Computed values

Formula  Space group  System  Functional  Remark  Result
hafnium vanadium palladium telluride (HfVPd3Te10)  P1  neutral Te vacancy (site 7 of 10), cell size N_atoms = 30  PBEsol  -  mean outward displacement of first-shell atoms from the defect site 0.348 angstrom; maximum change in position of a host atom 0.469 angstrom
gallium aluminum antimonide (Ga5Al2Sb7)  P1  Cd on the Ga site (site 1 of 3), on 1 of 10 sublattice sites  PET-OMat-S (machine-learned potential)  -  substitution energy 0.5 eV
InAl5PAs5  P3m1  neutral As self-interstitial, relative to the pure elements, supercell of 48 atoms  LDA  doubtful: it includes the strain energy of another functional's geometry  defect formation energy 2.4 eV
MnFe7 intermetallic  P4/mmm  Cu on the Mn site, on 1 of 4 sublattice sites  PBEsol  -  density of states N(E) averaged over approximately EF ± 0.4 eV 1.063 states/eV per atom; spin polarization around the Fermi energy 32.28 %; total spin magnetic moment of the cell 61.09 μ_B; maximum spin magnetic moment on a single atom 2.319 μ_B
MoCrAs2P2  Cm  -  HSEsol  -  V/N 14 Å³ per atom
CaAu2In intermetallic  Fm-3m  Cd on the Au site, on 1 of 16 sublattice sites  r2SCAN+SOC  -  substitution energy 0.6 eV
Zn5Se3Te2  R3m  (11-20) surface, 8.2 Å film  HSE06  -  IP 6.0 eV
sodium lithium zinc oxide (NaLiZnO2)  C2/m  (100) slab, thickness t = 10.5 Å  PBEsol  -  surface energy γ 0.5 J/m2